Relaxed structures from a DFT study of an N vacancy near the interface of Al2O3 on Al0.25Ga0.75N(0001)

They can include metastable forms and reference structures, such as a clean host or a free molecule. Learned potentials proposed many of the starting structures, and made any amorphous part.

A periodic cell (Al71Ga56H4N74O79, charge -2, net moment 1 μB), relaxed in r2SCAN:
284
Lattice="11.4785 0 0 -0.4415 11.47 0 -0.3357 -0.4538 23.5157" pbc="T T T"
N 3.47 0.883 0.009
N 8.741 2.355 0.12
N 2.489 4.035 0.131
N 0.805 10.117 0.053
N 0.343 1.724 0.206
N 10.822 4.879 0.187
N 4.828 6.291 0.241
N 6.925 8.638 0.182
N 6.526 0.172 0.316
N 1.773 7.088 0.291
N 10.097 7.918 0.334
N 3.952 9.328 0.263
N 9.117 10.934 0.33
Ga 7.338 3.865 0.427
Al 5.157 1.462 0.712
Ga 2.174 2.2 0.724
Ga 10.424 3.043 0.767
Ga 4.331 4.476 0.759
Ga 1.161 5.285 0.828
Ga 2.564 10.628 0.762
Ga 10.954 11.368 0.805
Al 8.277 0.731 0.88
Ga 9.35 6.179 0.942
Ga 6.849 6.75 0.887
Al 3.55 7.556 0.864
Ga 0.392 8.379 0.859
Ga 8.678 9.111 0.912
Al 5.669 9.843 0.867
N 7.402 3.763 2.647
N 5.17 1.408 2.661
N 2.151 2.178 2.7
N 10.511 2.986 2.717
N 4.314 4.496 2.721
N 3.401 7.567 2.745
N 2.556 10.68 2.724
N 8.236 0.698 2.76
N 1.241 5.317 2.773
N 6.509 6.82 2.831
N 0.406 8.326 2.805
N 8.727 9.109 2.833
N 5.662 9.906 2.755
N 10.949 11.386 2.751
N 9.639 6.039 2.882
Al 6.5 0.201 3.337
Al 3.447 0.947 3.332
Ga 8.711 2.511 3.332
Ga 5.665 3.217 3.291
Ga 2.553 3.985 3.34
Ga 0.359 1.715 3.353
Ga 10.957 4.756 3.405
Ga 7.833 5.506 3.393
Ga 4.751 6.286 3.365
Al 1.686 7.057 3.384
Ga 10.081 7.837 3.42
Ga 6.955 8.598 3.433
Ga 3.873 9.372 3.353
Ga 0.812 10.134 3.402
Ga 9.161 10.913 3.397
N 6.522 0.189 5.242
N 3.409 0.904 5.253
N 0.314 1.73 5.317
N 8.785 2.486 5.311
N 5.649 3.223 5.272
N 2.549 3.983 5.298
N 4.79 6.319 5.332
N 1.667 7.046 5.284
N 3.842 9.395 5.307
N 10.938 4.707 5.37
N 7.813 5.55 5.354
N 10.041 7.862 5.37
N 6.994 8.579 5.386
N 0.831 10.14 5.351
N 9.173 10.851 5.354
Ga 8.286 0.696 5.923
Ga 5.179 1.444 5.898
Ga 2.1 2.2 5.942
Ga 7.417 3.737 5.923
Ga 4.324 4.508 5.893
Ga 9.613 6.035 5.927
Al 6.53 6.815 5.917
Ga 3.431 7.587 5.926
Ga 5.634 9.882 5.924
Al 2.556 10.642 5.927
Ga -0.088 -0.071 5.965
Al 10.503 2.962 5.951
Ga 1.231 5.26 5.959
Ga 0.356 8.34 5.952
Al 8.737 9.103 5.95
N 4.274 4.497 7.841
N 6.534 6.816 7.811
N 8.756 9.109 7.847
N 2.573 10.612 7.83
N -0.054 -0.044 7.929
N 8.287 0.713 7.891
N 5.164 1.452 7.857
N 2.061 2.233 7.929
N 10.498 2.904 7.866
N 7.442 3.701 7.885
N 1.262 5.23 7.939
N 9.625 6.018 7.878
N 3.436 7.632 7.883
N 0.355 8.323 7.903
N 5.585 9.884 7.876
Ga 5.633 3.24 8.446
Ga 4.76 6.303 8.419
Ga 6.964 8.625 8.448
Ga 6.506 0.2 8.506
Ga 3.4 0.927 8.511
Al 0.334 1.696 8.544
Al 8.752 2.452 8.468
Al 2.578 3.972 8.485
Ga 10.915 4.721 8.508
Ga 7.845 5.529 8.469
Ga 1.684 7.056 8.518
Ga 10.063 7.799 8.515
Al 3.86 9.385 8.478
Ga 0.813 10.103 8.544
Ga 9.198 10.895 8.509
N 4.77 6.279 10.345
N 8.781 2.468 10.356
N 5.608 3.27 10.389
N 2.663 3.978 10.399
N 7.816 5.538 10.426
N 6.939 8.7 10.388
N 3.861 9.418 10.38
N 6.469 0.206 10.476
N 3.373 0.887 10.488
N 0.306 1.685 10.498
N 10.881 4.693 10.488
N 1.697 7.029 10.499
N 10.064 7.762 10.468
N 0.855 10.048 10.515
N 9.218 10.887 10.461
Ga 7.41 3.718 10.921
Ga 1.239 5.196 10.891
Ga 5.127 1.511 11.032
Al 10.463 2.93 11.046
Al 4.388 4.563 10.991
Ga 6.507 6.866 10.959
Ga 3.496 7.598 10.979
Ga 8.75 9.109 11.003
Al 5.599 9.911 10.997
Ga 8.285 0.688 11.068
Ga 2.088 2.227 11.062
Al 2.556 10.6 11.117
Ga -0.055 -0.181 11.192
Ga 9.546 6.007 11.178
Ga 0.344 8.257 11.154
H 8.315 0.716 12.605
O 1.173 4.976 12.728
O 6.593 7.333 12.734
O 5.344 9.902 12.742
O 7.337 3.357 12.759
O 4.747 4.758 12.759
O 3.876 7.477 12.789
O 9.061 8.96 12.834
O 4.739 2.008 12.862
O 10.414 2.958 12.879
O 2.594 10.777 12.918
O 1.873 2.407 12.995
O 8.993 6.102 13.021
O -0.247 10.714 13.006
O 0.23 7.869 13.07
Al 5.691 3.375 13.626
Al 8.154 7.64 13.555
Al 8.766 2.83 13.74
Al 0.524 3.546 13.666
Al 5.322 8.284 13.7
Al 3.99 6.027 13.805
Al 0.836 6.361 13.784
Al 4.17 10.727 13.839
Al 10.573 9.18 13.948
Al 3.32 2.151 13.988
Al 1.146 11.146 14.189
O 8.691 1.271 14.642
O -0.366 5.337 14.596
O 2.407 6.162 14.657
O 5.547 0.385 14.834
O 4.135 3.526 14.842
Al 9.331 5.691 14.796
O 6.963 8.552 14.76
O 5.098 6.766 14.93
O 4.245 9.296 14.875
O 3.1 0.679 15.006
O 9.013 3.941 15.042
O 9.598 7.596 14.989
O 0.446 0.8 15.058
O 6.673 2.889 15.091
O 0.764 9.649 15.135
O 9.478 10.183 15.127
Al 10.177 0.435 15.257
O 0.875 3.346 15.402
Al 7.043 1.074 15.453
O 7.514 5.835 15.543
Al 8.002 9.535 15.847
Al 6.509 7.226 16.017
Al 7.484 4.116 16.172
Al -0.103 4.73 16.325
Al 4.507 0.743 16.37
Al 2.355 6.342 16.425
O 7.26 10.996 16.417
Al 0.561 1.918 16.558
Al 4.324 3.842 16.582
Al 4.035 9.021 16.566
O 2.523 8.088 16.74
O 10.322 1.252 16.788
O 9.749 5.693 16.794
Al 0.999 9.105 16.78
O 0.734 6.144 16.87
Al 9.652 7.478 16.897
O 7.986 8.159 16.979
O 6.146 1.322 17.059
O 3.798 2.251 17.139
O 5.908 4.39 17.213
O 5.321 7.948 17.233
O 3.243 5.088 17.282
O 10.813 8.775 17.296
O 3.956 10.648 17.306
O -0.21 3.39 17.536
O 8.497 3.682 17.634
Al 7.159 0.265 17.949
Al 9.616 2.368 17.941
O 1.513 1.305 17.993
O 1.572 9.792 18.367
Al 9.089 5.24 18.493
O 8.485 1.102 18.64
Al 3.227 2.222 18.824
O 9.707 7.137 18.85
Al 5.831 4.533 19.025
Al 5.068 7.572 18.957
Al 10.264 9.186 18.977
Al 1.515 -0.102 19.104
O 5.904 10.667 19.101
O 2.064 3.596 19.213
O 8.665 10.006 19.161
Al 4.08 10.559 19.232
O -0.642 10.905 19.173
Al 2.912 5.209 19.259
O 4.623 5.914 19.253
O 3.744 8.721 19.265
Al 0.24 3.393 19.35
O 10.641 4.873 19.403
O 1.68 6.552 19.361
O 3.392 0.506 19.461
O 10.558 2.054 19.477
O 4.736 3.186 19.517
O 7.508 5.112 19.471
Al 1.944 8.353 19.535
Al 9.839 0.377 19.554
Al -0.199 6.57 19.684
Al 7.117 9.551 19.718
O 6.52 7.948 19.813
O 0.119 8.415 19.946
O 1.565 -0.363 21.008
O 6.707 2.031 21.152
O 0.501 3.588 21.235
O 3.055 5.039 21.19
O 3.967 10.524 21.194
O 9.263 0.497 21.262
O 5.774 4.691 21.33
Al 7.57 4.93 21.294
O 2.043 8.578 21.35
O 3.313 2.195 21.379
Al 5.184 2.834 21.429
O 8.96 3.753 21.4
O 10.78 6.271 21.437
O 7.254 9.617 21.481
Al 3.149 0.371 21.561
O 4.809 7.547 21.584
O 9.992 9.165 21.588
Al 0.459 9.502 21.634
O 7.975 6.687 21.7
Al 8.314 2.022 21.77
Al 2.202 3.573 21.772
Al 10.558 4.487 21.824
Al 6.614 7.946 21.795
Al 4.482 5.804 21.906
Al 3.665 8.915 21.922
Al 9.602 7.425 22.046
Al 8.738 10.379 22.035
H -0.009 1.245 22.7
H 6.221 -0.313 22.806
H 1.403 6.657 22.786
N 5.14 2.684 23.466

A periodic cell (Al71Ga56H4N74O79, charge +2, net moment 1 μB), relaxed in r2SCAN:
284
Lattice="11.4785 0 0 -0.4415 11.47 0 -0.3357 -0.4538 23.5157" pbc="T T T"
N 3.49 0.907 0.012
N 5.583 3.207 0.073
N 2.533 4.023 0.107
N 4.768 6.3 0.134
N 0.82 10.106 0.077
N 0.343 1.704 0.194
N 8.696 2.403 0.173
N 10.925 4.805 0.162
N 3.979 9.338 0.244
N 6.529 0.178 0.341
N 1.748 7.086 0.271
N 9.112 10.922 0.349
N 10.047 7.861 0.363
N 6.949 8.607 0.354
Al 5.158 1.468 0.74
Ga 2.176 2.198 0.717
Ga 10.454 3.002 0.765
Ga 7.295 3.542 0.787
Ga 4.32 4.486 0.76
Ga 1.242 5.26 0.817
Al 3.501 7.584 0.821
Ga 2.584 10.643 0.764
Ga 10.967 11.36 0.815
Al 8.279 0.71 0.909
Ga 9.74 6.067 0.939
Ga 6.443 6.834 0.92
Ga 0.407 8.383 0.879
Al 5.642 9.885 0.93
Ga 8.718 9.13 0.993
N 5.171 1.409 2.682
N 2.153 2.18 2.693
N 10.513 2.975 2.716
N 7.402 3.744 2.714
N 4.311 4.513 2.721
N 3.406 7.564 2.713
N 2.56 10.676 2.721
N 8.239 0.691 2.781
N 1.237 5.313 2.762
N 9.618 6.031 2.827
N 6.515 6.808 2.81
N 0.401 8.316 2.805
N 5.657 9.911 2.791
N 10.951 11.381 2.755
N 8.739 9.105 2.879
Al 3.441 0.942 3.346
Ga 5.612 3.207 3.344
Al 6.499 0.206 3.376
Ga 0.373 1.706 3.367
Ga 8.751 2.473 3.39
Ga 2.547 3.98 3.353
Ga 10.97 4.731 3.42
Ga 7.834 5.51 3.407
Ga 4.721 6.285 3.4
Al 1.691 7.051 3.387
Ga 10.09 7.838 3.449
Ga 3.861 9.369 3.372
Ga 0.816 10.133 3.412
Ga 9.175 10.918 3.436
Ga 6.957 8.615 3.461
N 6.522 0.189 5.263
N 3.405 0.902 5.257
N 0.315 1.727 5.318
N 8.785 2.483 5.33
N 5.645 3.223 5.286
N 2.546 3.981 5.298
N 7.815 5.549 5.335
N 4.792 6.32 5.332
N 1.67 7.04 5.277
N 3.838 9.389 5.311
N 0.828 10.133 5.349
N 10.932 4.708 5.359
N 10.043 7.845 5.371
N 6.991 8.571 5.387
N 9.176 10.85 5.371
Ga 5.172 1.435 5.919
Ga 7.415 3.734 5.94
Ga 4.316 4.508 5.911
Ga 9.613 6.027 5.949
Al 6.53 6.812 5.933
Ga 3.425 7.588 5.941
Ga 5.628 9.879 5.939
Al 2.552 10.639 5.939
Ga -0.082 -0.074 5.981
Ga 8.284 0.686 5.953
Ga 2.1 2.195 5.957
Al 10.51 2.958 5.969
Ga 1.231 5.26 5.967
Ga 0.362 8.334 5.96
Al 8.739 9.097 5.962
N 4.272 4.494 7.84
N 6.535 6.809 7.808
N 8.756 9.102 7.845
N 2.57 10.608 7.832
N -0.053 -0.05 7.93
N 8.287 0.708 7.899
N 5.162 1.447 7.86
N 2.061 2.228 7.927
N 10.502 2.902 7.869
N 7.441 3.698 7.879
N 1.256 5.226 7.931
N 9.621 6.011 7.878
N 3.432 7.624 7.88
N 0.355 8.316 7.897
N 5.585 9.878 7.876
Ga 5.631 3.234 8.45
Ga 4.758 6.299 8.421
Ga 6.504 0.195 8.514
Ga 3.399 0.922 8.517
Al 8.753 2.449 8.477
Al 2.574 3.968 8.486
Ga 10.913 4.716 8.514
Ga 7.839 5.522 8.473
Ga 1.681 7.05 8.521
Ga 10.063 7.796 8.514
Ga 6.963 8.619 8.45
Al 3.856 9.379 8.482
Ga 0.812 10.097 8.546
Ga 9.198 10.89 8.514
Al 0.336 1.688 8.553
N 4.765 6.275 10.332
N 8.78 2.465 10.356
N 5.609 3.264 10.38
N 2.654 3.975 10.391
N 7.809 5.532 10.412
N 6.939 8.692 10.379
N 3.855 9.408 10.372
N 6.465 0.201 10.472
N 3.373 0.883 10.483
N 0.308 1.678 10.499
N 10.879 4.69 10.481
N 1.691 7.022 10.489
N 10.064 7.76 10.456
N 0.849 10.042 10.506
N 9.214 10.886 10.456
Ga 7.41 3.713 10.92
Ga 1.237 5.192 10.895
Ga 6.499 6.857 10.95
Ga 5.128 1.508 11.03
Al 10.461 2.924 11.047
Al 4.385 4.556 10.975
Ga 3.492 7.592 10.973
Ga 8.746 9.107 10.99
Al 5.597 9.902 10.987
Ga 8.28 0.685 11.072
Ga 2.093 2.222 11.059
Ga 9.542 6.005 11.143
Ga 0.342 8.253 11.144
Al 2.553 10.592 11.106
Ga -0.059 -0.187 11.184
H 8.313 0.706 12.607
O 4.749 4.75 12.729
O 1.155 4.97 12.726
O 6.578 7.329 12.72
O 5.34 9.891 12.726
O 7.352 3.368 12.753
O 3.858 7.453 12.775
O 9.053 8.959 12.815
O 4.746 2.008 12.853
O 10.416 2.956 12.876
O 2.582 10.764 12.901
O 1.89 2.412 12.978
O 8.979 6.099 12.967
O 0.229 7.866 13.05
O -0.254 10.7 12.99
Al 8.136 7.644 13.522
Al 5.697 3.385 13.604
Al 0.538 3.516 13.647
Al 8.77 2.82 13.744
Al 5.294 8.271 13.674
Al 3.978 5.994 13.787
Al 0.834 6.36 13.778
Al 4.167 10.731 13.81
Al 10.568 9.179 13.912
Al 3.332 2.169 13.984
Al 1.155 11.13 14.171
O 8.702 1.257 14.638
O -0.383 5.358 14.602
O 2.401 6.158 14.647
Al 9.312 5.656 14.698
O 5.554 0.372 14.811
O 4.15 3.563 14.829
O 6.962 8.531 14.76
O 4.218 9.29 14.832
O 5.093 6.736 14.902
O 9.598 7.561 14.929
O 3.108 0.678 14.977
O 0.455 0.811 14.991
O 6.68 2.889 15.064
O 9.031 3.932 15.056
O 9.47 10.145 15.131
Al 10.195 0.401 15.209
O 0.736 9.648 15.153
Al 7.043 1.073 15.423
O 0.878 3.347 15.391
O 7.543 5.824 15.518
Al 7.967 9.542 15.845
Al 6.487 7.187 15.968
Al 7.46 4.101 16.163
Al 4.505 0.753 16.324
Al -0.08 4.72 16.297
Al 2.371 6.344 16.409
O 7.24 10.996 16.426
Al 0.576 1.896 16.509
Al 4.009 9.048 16.514
Al 4.366 3.863 16.584
Al 9.648 7.49 16.731
O 2.52 8.093 16.75
O 10.372 1.17 16.76
Al 0.987 9.088 16.793
O 9.762 5.729 16.896
O 0.759 6.114 16.866
O 6.14 1.356 17.022
O 8.02 8.155 16.99
O 3.788 2.263 17.068
O 5.936 4.408 17.247
O 5.302 7.969 17.158
O 3.287 5.125 17.299
O 3.932 10.666 17.284
O 10.821 8.658 17.367
O -0.261 3.39 17.52
O 8.478 3.508 17.602
Al 7.139 0.316 17.926
Al 9.657 2.238 17.912
O 1.525 1.31 17.955
Al 9.173 4.933 18.371
O 1.568 9.8 18.379
O 8.517 1.024 18.662
Al 3.215 2.232 18.733
Al 5.029 7.622 18.852
Al 10.261 9.185 19.026
Al 1.502 -0.08 19.093
Al 5.864 4.574 19.131
O 7.582 5.429 19.104
O 5.845 10.766 19.096
O 2.078 3.6 19.179
Al 2.908 5.229 19.221
O 9.597 7.323 19.194
Al 4.034 10.609 19.192
O -0.647 10.892 19.168
Al 0.26 3.381 19.333
O 4.639 5.989 19.299
O 3.761 8.758 19.285
O 10.615 2.011 19.445
O 4.745 3.162 19.422
O 10.656 4.912 19.401
O 1.672 6.577 19.362
O 8.661 9.986 19.376
O 3.363 0.551 19.467
Al 1.95 8.373 19.542
Al 9.864 0.375 19.631
O 6.598 8.065 19.552
Al 7.97 6.979 19.741
Al -0.169 6.582 19.773
Al 7.03 9.754 19.817
O 0.14 8.435 20.006
O 1.575 -0.324 21.022
O 3.045 5.088 21.149
O 6.647 1.844 21.23
O 0.549 3.594 21.204
O 5.778 4.62 21.174
O 3.978 10.562 21.182
O 9.272 0.508 21.327
Al 5.248 2.86 21.276
O 3.422 2.241 21.436
O 9.092 3.539 21.392
O 2.081 8.595 21.363
Al 3.184 0.418 21.533
O 10.795 6.246 21.5
O 8.039 7.138 21.508
O 4.947 7.612 21.571
Al 0.502 9.542 21.643
O 7.12 9.716 21.574
Al 8.284 2.053 21.741
Al 2.248 3.597 21.726
Al 4.572 5.786 21.723
O 10.048 9.224 21.682
Al 10.525 4.404 21.756
Al 3.705 8.951 21.886
Al 6.616 8.078 22.047
Al 8.731 10.388 22.042
Al 9.699 7.493 22.062
H -0.011 1.23 22.687
H 6.218 -0.275 22.83
H 1.373 6.646 22.765

A periodic cell (Al71Ga56H4N74O79, charge -1), relaxed in r2SCAN:
284
Lattice="11.4785 0 0 -0.4415 11.47 0 -0.3357 -0.4538 23.5157" pbc="T T T"
N 3.455 0.887 0.013
N 2.487 4.021 0.126
N 0.811 10.143 0.067
N 0.31 1.732 0.226
N 8.652 2.479 0.179
N 10.875 4.868 0.196
N 4.728 6.284 0.224
N 6.935 8.547 0.201
N 6.525 0.147 0.332
N 1.75 7.099 0.307
N 10.122 7.968 0.339
N 3.949 9.329 0.269
N 9.095 10.968 0.347
Al 5.143 1.433 0.714
Ga 2.157 2.199 0.725
Ga 7.173 3.878 0.702
Ga 10.411 3.066 0.795
Ga 4.318 4.472 0.751
Ga 1.188 5.282 0.834
Ga 6.862 6.472 0.835
Ga 2.569 10.632 0.769
Ga 10.942 11.369 0.817
Al 8.256 0.769 0.894
Ga 9.439 6.182 0.903
Al 3.528 7.558 0.861
Ga 0.402 8.404 0.872
Ga 8.662 9.101 0.911
Al 5.686 9.791 0.869
N 5.172 1.389 2.672
N 2.154 2.169 2.708
N 10.514 2.979 2.743
N 4.324 4.473 2.727
N 2.565 10.67 2.734
N 8.242 0.688 2.776
N 7.408 3.711 2.767
N 1.257 5.307 2.785
N 6.557 6.768 2.79
N 3.417 7.554 2.752
N 0.422 8.322 2.82
N 8.74 9.095 2.835
N 5.675 9.88 2.76
N 10.953 11.378 2.765
N 9.665 6.033 2.885
Al 6.506 0.178 3.339
Al 3.449 0.935 3.338
Ga 5.648 3.188 3.337
Ga 2.562 3.976 3.345
Ga 4.783 6.268 3.337
Ga 0.366 1.705 3.361
Ga 8.735 2.474 3.384
Ga 10.974 4.753 3.416
Ga 7.87 5.488 3.413
Al 1.701 7.048 3.389
Ga 10.096 7.828 3.419
Ga 6.969 8.555 3.401
Ga 3.883 9.358 3.351
Ga 0.82 10.127 3.408
Ga 9.163 10.895 3.396
N 6.529 0.175 5.249
N 3.415 0.894 5.262
N 0.325 1.719 5.328
N 5.65 3.206 5.305
N 2.557 3.973 5.308
N 4.808 6.307 5.319
N 1.679 7.035 5.293
N 3.851 9.385 5.31
N 8.801 2.466 5.352
N 10.951 4.695 5.385
N 7.831 5.536 5.37
N 10.054 7.852 5.375
N 7.003 8.558 5.371
N 0.839 10.131 5.359
N 9.181 10.839 5.359
Ga 8.293 0.674 5.934
Ga 5.184 1.424 5.908
Ga 2.11 2.19 5.946
Ga 7.426 3.723 5.929
Ga 4.331 4.505 5.894
Ga 9.629 6.027 5.93
Al 6.543 6.801 5.914
Ga 3.448 7.575 5.915
Ga 0.366 8.331 5.949
Al 8.743 9.088 5.942
Ga 5.647 9.861 5.913
Al 2.565 10.63 5.928
Ga -0.081 -0.083 5.965
Al 10.52 2.951 5.968
Ga 1.241 5.251 5.962
N 4.282 4.493 7.842
N 6.543 6.807 7.81
N 8.763 9.098 7.843
N 2.58 10.603 7.832
N -0.047 -0.055 7.93
N 8.295 0.7 7.899
N 5.171 1.439 7.864
N 2.071 2.224 7.932
N 10.513 2.899 7.882
N 7.45 3.693 7.89
N 1.269 5.223 7.945
N 9.635 6.011 7.881
N 3.447 7.621 7.877
N 0.365 8.315 7.902
N 5.596 9.873 7.87
Ga 5.638 3.231 8.439
Ga 4.77 6.296 8.415
Ga 6.972 8.615 8.444
Ga 6.514 0.186 8.505
Ga 3.407 0.917 8.511
Al 0.344 1.683 8.547
Al 8.761 2.443 8.468
Al 2.587 3.964 8.482
Ga 10.922 4.717 8.509
Ga 7.853 5.521 8.464
Ga 1.695 7.051 8.51
Ga 10.071 7.792 8.508
Al 3.869 9.375 8.472
Ga 0.821 10.094 8.539
Ga 9.206 10.883 8.506
N 4.777 6.275 10.339
N 8.789 2.462 10.354
N 5.611 3.265 10.38
N 2.666 3.973 10.394
N 7.823 5.533 10.42
N 6.947 8.695 10.382
N 3.866 9.412 10.373
N 6.473 0.2 10.472
N 3.377 0.883 10.483
N 0.315 1.676 10.497
N 10.889 4.693 10.488
N 1.706 7.027 10.489
N 10.073 7.758 10.46
N 0.861 10.043 10.509
N 9.225 10.883 10.455
Ga 7.415 3.711 10.908
Ga 1.25 5.196 10.886
Ga 5.133 1.506 11.022
Al 10.471 2.925 11.043
Al 4.393 4.558 10.984
Ga 6.514 6.86 10.957
Ga 3.506 7.595 10.973
Ga 8.757 9.105 10.998
Al 5.605 9.904 10.994
Ga 8.291 0.682 11.068
Ga 2.094 2.223 11.061
Ga 0.351 8.254 11.144
Al 2.563 10.595 11.113
Ga -0.05 -0.187 11.187
Ga 9.551 6.007 11.169
H 8.327 0.701 12.603
O 7.338 3.351 12.74
O 4.752 4.758 12.749
O 1.198 4.984 12.718
O 6.601 7.332 12.727
O 5.344 9.904 12.736
O 4.736 2.004 12.843
O 3.882 7.478 12.779
O 9.07 8.961 12.822
O 10.42 2.962 12.869
O 2.597 10.779 12.911
O 1.871 2.408 12.982
O 9.011 6.11 13.002
O 0.245 7.869 13.048
O -0.241 10.719 12.993
Al 8.161 7.643 13.55
Al 5.69 3.369 13.609
Al 8.766 2.829 13.727
Al 0.525 3.563 13.664
Al 5.328 8.288 13.697
Al 4.001 6.03 13.797
Al 0.854 6.367 13.776
Al 4.172 10.728 13.838
Al 10.576 9.181 13.949
Al 3.316 2.144 13.974
Al 1.144 11.15 14.187
O 8.693 1.274 14.632
O -0.349 5.325 14.569
O 2.42 6.172 14.651
O 6.97 8.562 14.747
O 5.543 0.394 14.826
O 4.127 3.519 14.821
Al 9.349 5.697 14.781
O 5.108 6.771 14.921
O 4.25 9.298 14.871
O 3.097 0.679 14.999
O 9.014 3.951 15.015
O 9.625 7.607 14.968
O 0.446 0.803 15.057
O 6.678 2.89 15.065
O 0.757 9.646 15.121
O 9.475 10.193 15.114
Al 10.176 0.444 15.257
Al 7.043 1.08 15.445
O 0.889 3.35 15.397
O 7.527 5.852 15.518
Al 7.999 9.551 15.838
Al 6.517 7.238 16.011
Al 7.485 4.127 16.133
Al -0.082 4.739 16.31
Al 4.507 0.754 16.369
Al 2.363 6.366 16.419
O 7.258 11.008 16.415
Al 0.562 1.928 16.557
Al 4.295 3.848 16.554
Al 4.04 9.034 16.566
O 9.766 5.706 16.749
O 2.523 8.111 16.735
O 10.321 1.274 16.781
O 0.735 6.173 16.839
Al 0.996 9.123 16.777
Al 9.667 7.498 16.881
O 6.146 1.339 17.048
O 7.996 8.168 16.958
O 3.795 2.263 17.142
O 5.892 4.399 17.148
O 5.324 7.955 17.228
O 3.239 5.102 17.275
O 10.804 8.814 17.29
O 3.954 10.661 17.302
O -0.207 3.412 17.531
O 8.495 3.7 17.603
Al 7.155 0.282 17.947
Al 9.609 2.385 17.934
O 1.507 1.324 17.996
Al 9.107 5.267 18.428
O 1.557 9.812 18.367
O 8.48 1.121 18.638
Al 3.227 2.239 18.832
O 9.708 7.132 18.808
Al 5.819 4.549 18.934
Al 5.066 7.593 18.957
Al 10.261 9.236 18.97
Al 1.509 -0.079 19.108
O 5.895 10.695 19.104
O 2.062 3.612 19.211
O 4.637 5.924 19.246
O 8.657 10.034 19.194
Al 4.073 10.572 19.233
O -0.656 10.951 19.184
Al 0.233 3.418 19.349
Al 2.913 5.224 19.264
O 3.731 8.733 19.257
O 10.613 4.886 19.402
O 7.485 5.177 19.36
O 1.669 6.564 19.358
O 3.392 0.522 19.457
O 10.532 2.098 19.488
O 4.753 3.229 19.522
Al 1.929 8.37 19.536
Al 9.822 0.42 19.586
Al -0.215 6.587 19.681
Al 7.102 9.588 19.744
O 6.507 7.987 19.818
O 0.096 8.432 19.94
O 1.562 -0.338 21.009
O 6.693 2.039 21.149
Al 7.593 5.095 21.131
O 0.487 3.623 21.231
O 3.081 5.032 21.172
O 3.957 10.531 21.196
O 9.24 0.56 21.304
O 2.027 8.597 21.35
O 3.317 2.211 21.366
Al 5.193 2.859 21.436
O 5.861 4.732 21.423
O 10.77 6.296 21.436
O 8.861 3.866 21.486
O 7.233 9.655 21.508
Al 3.151 0.386 21.562
O 8.002 6.774 21.631
O 4.803 7.562 21.581
O 9.996 9.223 21.603
Al 0.454 9.536 21.647
Al 8.266 2.083 21.816
Al 2.197 3.584 21.766
Al 10.543 4.519 21.84
Al 6.604 7.975 21.816
Al 4.486 5.819 21.915
Al 3.652 8.922 21.925
Al 9.62 7.477 22.054
Al 8.723 10.42 22.051
H -0.04 1.255 22.719
H 6.223 -0.333 22.822
H 1.386 6.666 22.802
N 5.122 2.651 23.468
